| formula | case | theory | remark | result |
|---|---|---|---|---|
| unsupported ultrathin film of rutile-phase GeO2 (P42/mnm) consisting of 6 cation planes parallel to (110) | 2x1 cell, bare film, Hf-doped at 1 Ge sites, cell area 36 Å², dopants in the 2nd cation layer | PBEsol on r2SCAN+rVV10 geometries | not checked against measurements | solution energy (taking up monoclinic HfO2 and giving off rutile GeO2) 1.350 eV per Hf; Δ(E_vac,near − E_vac,far) on doping (faces near to and far from the dopants) -0.06 eV |
| vacuum-separated ZrO2 (-111) slab containing 6 cation layers and constructed from the monoclinic structure (space group P21/c) | bare film, 1 Zr replaced by Hf per 44 Å², dopants one cation layer below the surface | r2SCAN on r2SCAN+rVV10 geometries | not checked against measurements | solution energy (taking up monoclinic HfO2 and giving off monoclinic ZrO2) 0.003 eV per Hf; Δ(E_vac,near − E_vac,far) on doping (faces near to and far from the dopants) 0.02 eV |